F-43m phase of GaP with Ge-for-P substitution at 6.25% of the P positions (doping level 1.5×10²¹ cm⁻³), neutral dopants in a periodic supercell, undoped r2SCAN lattice parameters by r2SCAN (remark: not checked against measurements) => mean Δa/a0 (free cell) 0.274 %, solute lattice expansion coefficient (linear strain per solute number density) 1.77 Å3, calculated shift in band-gap energy when only the dopants' lattice strain is included 0.014 eV
β-Si3N4(10-10) with 4.5 NH2 and 4.5 NH per nm², reaction N-H* + WF6 → N-WF5* + HF (first ligand exchange), 1.32 nm² cell by transition-state theory on HSE06-D3(BJ)//r2SCAN+rVV10 with a ωB97M-V cluster correction (remark: r2SCAN+rVV10 missed its lab check on barriers; other bonds change too) => log10 of the reaction rate per free site (s⁻¹) from the gas phase at 1 Torr and 200 °C 3.4, log10 of the reaction rate per free site (s⁻¹) from the gas phase at 1 Torr and 300 °C 3.0, log10 of the reaction rate per free site (s⁻¹) from the gas phase at 1 Torr and 400 °C 2.6, log10(k/s⁻¹) from the adsorbed state at 100 °C 1.0, log10(k/s⁻¹) from the adsorbed state at 200 °C 3.6, log10(k/s⁻¹) from the adsorbed state at 300 °C 5.3
clean Si0.5Ge0.5(100)-p(2×2) with buckled dimers, Al atom (bonded to 3 Cl, and to Ge of the surface) of intact adsorbed AlCl3, at a coverage of 0.82/nm² by r2SCAN on r2SCAN+rVV10 geometries (remark: one random arrangement of the alloy) => Bader effective charge of aluminum in the ground state 2.25 e, final-state Bader charge of Al, including the core-hole charge 1.83 e, ΔN_Bader of the adsorbate (core-hole state minus ground state, overestimates charge transfer) 0.93
wurtzite aluminum nitride (No. 186), nearest-neighbor Zr_Al–H_i pair, charge 0, Cs symmetry, local vibrational mode: the highest of 3, mainly a stretch of Zr-H by RPBE at r2SCAN's lattice => vibrational frequency in the harmonic approximation 1804 cm^-1
regular silicon-silicon bond with extra nitrogen close to the interface between SiO2 and Si(001) (model 2), at a depth of 1.9 Å in the Si from interface 1 by HISS (remark: one site in one model; one charge is only metastable; its rebonding leaves an atom further out short of a bond; the same calculation in HSE06 missed its lab check) => thermodynamic charge-state transition energy (0/-1) from the top of the silicon valence band 1.44 eV
alpha-gallium nitride, nearest-neighbor In_Ga–V_Ga pair, charge 0, spin 3/2, about Cs symmetry, nucleus: N with 3 Ga at 1.92 to 1.93 Å, 3.61 Å from the atom with the most spin, mean of 2 alike by HSE06 => isotropic hyperfine parameter A_iso of ¹⁴N 12.6 MHz, nitrogen-14 anisotropic hyperfine parameter (A∥ − a)/2 12.2 MHz, ¹⁴N NQCC 3.84 MHz, asymmetry parameter η 0.04, integrated spin magnetization in the atom's Voronoi volume 0.799 electrons, integrated s spin density inside the atomic PAW sphere 0.023 electrons
rutile tin dioxide, point defect Tc_Sn, charge +1, spin 1, about C2h symmetry, nucleus: Sn with 6 O at 2.06 to 2.10 Å, 3.73 Å from the atom with the most spin, mean of 2 alike by DD-PBE0 on HSE06 geometries (remark: the isotropic part lacks core polarization) => isotropic component of the tin-119 hyperfine tensor -32.0 MHz, axial component b of the tin-119 hyperfine tensor (A∥ = A_iso + 2b) -1.80 MHz
the reaction Al(CH3CH(CH2)CH3)(Cp)* → Al(Cp)* + CH3CH(CH2)CH3* on Al-terminated γ-TiAl(110) by harmonic transition-state theory on rev-vdW-DF2 (remark: this method missed its lab check on barriers; no saddle, as the path falls straight to the products) => 200 °C forward rate constant, log10(k/s⁻¹) 10.6, 300 °C forward rate constant, log10(k/s⁻¹) 10.9, 400 °C forward rate constant, log10(k/s⁻¹) 11.1, log10 kb (s⁻¹ per site, unit coverages) at 300 °C 10.2
4H-SiC (space group P6₃mc) in which Zn replaces 6.25% of the Si atoms (3.0×10²¹ cm⁻³), ordered neutral h-site dopants, 4 C neighbors, undoped-host lattice (r2SCAN), site sym. 3m, w/o SOC by TASK on r2SCAN geometries (remark: not checked against measurements; another form is close in energy, and other methods may prefer it; its carriers are neither clearly free nor bound) => dopant-induced CB edge shift (host-core reference) 0.297 eV, retained spectral weight at the conduction band minimum (CBM) 92 %, CBM weight on Zn 2.5 %, exchange splitting of the conduction band minimum (minority minus majority spin) 0.013 eV
hexagonal La2O3(0001) hydroxylated to 10.0 OH/nm², reaction O-H* + O-AlMe(OiPr)* → (O)2Al(OiPr)* + CH4 (later ligand exchange; following O-H* + AlMe2(OiPr) → O-AlMe(OiPr)* + CH4; the grafted Al is bonded to one O and one OH of the surface), 1.20 nm² simulation cell by rev-vdW-DF2//r2SCAN+rVV10 (remark: r2SCAN+rVV10 missed its lab check on barriers; may be largely strain) => reaction barrier 1.39 eV, ΔE‡_rev (adsorbed products) 1.65 eV
reaction AlH3(N(CH3)3)* → AlH3* + N(CH3)3* on Ir(111) precovered with 2.5 Me-amd per nm², 1.61 nm² cell, Me-amd: N,N'-dimethylacetamidinate by optB88-vdW//rev-vdW-DF2 (remark: the same calculation in rev-vdW-DF2 missed its lab check on clean surfaces' barriers; it may split as it lands; the barrier may be too high, as the path starts above the reactants' lowest state) => barrier height from the adsorbed reactant to the transition state 1.51 eV
LiF(100) slab, reaction Li* + F* + Htfac(g) → Li(tfac)* + HF(g) (tfac = trifluoroacetylacetonate) at a top Li atom (originally bonded to 5 F), in-plane supercell area: 1.18 nm2 by RPBE//r2SCAN+rVV10 (remark: not checked against measurements) => ΔE_rxn for the ligand-uptake step 1.25 eV
bilayer of WSiGeN4 (N-Ge-N-W-N-Si-N from the bottom) on WSi2N4 sliding from AbBcBbA BcCaCcB to AbBcBbA CaAbAaC stacking, registry given bottom first, anions in caps, strained to a shared lattice constant a by r2SCAN+rVV10 (remark: not checked against measurements) => interlayer binding energy (in AbBcBbA BcCaCcB stacking) 27.73 meV/Å², sliding barrier (out of AbBcBbA BcCaCcB stacking) 16.06 meV per unit cell, sliding barrier per area (out of AbBcBbA BcCaCcB stacking) 2.176 meV/Å², sliding barrier (out of AbBcBbA CaAbAaC stacking) 11.85 meV per unit cell, peak interlayer shear stress (out of AbBcBbA BcCaCcB stacking) 622 MPa
reaction [Ag(C2H7NO)(H2O)]⁺ + C2H7NO ⇌ [Ag(C2H7NO)2]⁺ + H2O in aqueous solution, ligand, in any protonation state: ethanolamine by LC-ωPBE-D3(BJ)/SMD//B3LYP-D4 with no outer waters (remark: the same calculation in ωB97M-V/SMD missed its lab check; the method's mean absolute error on like measurements is 10.4 log units) => log K for binding at 25 °C 6.4
monoclinic zirconia, nearest-neighbor N_O–Ta_Zr pair, charge +1, spin 1/2, on the O site with 3 Zr at a mean 2.09 Å, about C1 symmetry, nucleus: Zr with 6 O at 2.06 to 2.25 Å and 1 N at 2.18 Å, 2.18 Å from the atom with the most spin by HSE06 (remark: hardly checked against measurements for such a metal; this charge is never the stable one; the isotropic part is numerically unsure by about 3 MHz; the isotropic part lacks core polarization) => ⁹¹Zr principal hyperfine coupling constant of smallest magnitude 9.55 MHz, A(⁹¹Zr) principal value (middle in magnitude) 13.3 MHz, ⁹¹Zr principal hyperfine coupling constant of largest magnitude 14.0 MHz
adsorbed SiHBr2 on the Mo–Si-terminated t-MoSi2(110) surface (t = tetragonal) by rev-vdW-DF2 (remark: some starts fell apart, so it may be short-lived) => net Bader charge of the adsorbate -0.56 e, work function shift on adsorption at 1 adsorbate per 1.25 nm² 0.25 eV, highest unscaled harmonic adsorbate frequency ω_max 2058 cm^-1
a-InGaZnO (In:Ga:Zn = 3:1:2), In atom (bonded to 6 O; 2.79 Å from the defect) at interstitial H (charge -1; as a hydroxyl; nearest metals Ga at 2.3 Å, In at 2.6 Å, In at 2.8 Å, In at 2.8 Å and Ga at 3.0 Å) by HSE06 on r2SCAN geometries (remark: such values missed their lab check, which had only other elements; a learned potential made the glass; it may ionize in a larger cell; metals trap two of the electrons, and in HSE06 such forms are almost never as stable as charge +1) => QCC C_Q for In-115 -103 MHz
fluorine transfer from adsorbed SiF2I2 to the Si-terminated HfSi(210) surface (b < c < a setting) to form adsorbed SiFI2 by harmonic transition-state theory on r2SCAN+rVV10//rev-vdW-DF2 (remark: the same calculation in rev-vdW-DF2 missed its lab check on barriers; an adsorbate has partly split; it probably has a faster way to split) => 200 °C forward rate constant, log10(k/s⁻¹) 2.6, 300 °C forward rate constant, log10(k/s⁻¹) 4.4, 400 °C forward rate constant, log10(k/s⁻¹) 5.7
gaseous NHtBu, name: tert-butylaminyl radical by G0W0@ωB97X-D3(BJ)//ωB97X-D3(BJ) (remark: not checked against measurements) => IE of occupied level 13, numbered from the top with degenerate levels merged 24.4 eV, IE of occupied level 14, numbered from the top with degenerate levels merged 27.3 eV, IE of occupied level 15, numbered from the top with degenerate levels merged 28.1 eV
alpha-cristobalite SiO2 (101) surface carrying 4.9 × 10¹⁴ single silanols/cm², band of the Hf-Cl stretch of Cl bonded to Hf (2 modes per cell) at the reacting site after the step O-HfCl3* + H2O2 → O-HfCl2(OOH)* + HCl (earlier: HfCl4 binds at O-H and loses Cl as HCl), slab model with a cell area of 1.6 nm² by r2SCAN+rVV10 (remark: such values missed their lab check in r2SCAN+rVV10; the product may have lower forms; less sure, as it couples to atoms that were held) => mean harmonic wavenumber weighted by IR intensity 355 cm^-1, harmonic vibrational frequency upon H-to-D isotopic substitution 345 cm^-1
monolayer of WS2, one impact of a neutral 5 eV H atom, incident along the normal, on a line that passes 0.49 Å from S at the top and 1.42 Å from W 1.6 Å below the top, slab at 0 K, at the moment of the greatest force on the projectile by r2SCAN molecular dynamics (remark: one trajectory, not a mean) => force experienced by the projectile 25.2 eV/Å, projectile–nearest S distance 0.99 Å, projectile depth d below the host's uppermost atom (d < 0 above it) -0.78 Å, Ek(projectile) 1.43 eV
clean InP(111)A-(2×2) surface, reaction CCl4(g) → CCl3* + Cl* (dissociative adsorption; CCl3 goes to the P atom and Cl to the In atom) at two bonded surface atoms (bare In and bare P), 1.80 nm² simulation cell by RPBE//r2SCAN+rVV10 (remark: not checked against measurements) => reactant adsorption energy (negative if bound) 0.22 eV, overall reaction energy, from the separated reactants to the product 0.01 eV
reaction Cu(hfac)2* → Cu(hfac)* + hfac* on Al-terminated θ-CuAl2(001) precovered with 10.9 H per nm², 1.83 nm² cell, hfac: hexafluoroacetylacetonate by rev-vdW-DF2 (remark: the saddle has no imaginary mode on a rigid slab; the surface itself rearranges; the layer rearranges into a higher form than its reference, and a lower one may exist) => Cu–O distance in the transition state, breaking bond 2.87 Å, transition-state net Bader charge of the adsorbate -4.97 e, ZPE correction to the forward barrier -0.01 eV
indium gallium oxide (amorphous, 1 In per 2 Ga), O atom (bonded to 3 Ga; 2.85 Å from the defect) at an O vacancy (charge +2; the missing O was bonded to 3 Ga; nearest metals Ga at 2.2 Å, Ga at 2.6 Å, Ga at 2.6 Å, Ga at 3.1 Å and Ga at 3.2 Å) by HSE06 on r2SCAN geometries (remark: such values missed their lab check; a learned potential made the glass; includes a lasting rearrangement of the glass) => C_Q(¹⁷O) 5.64 MHz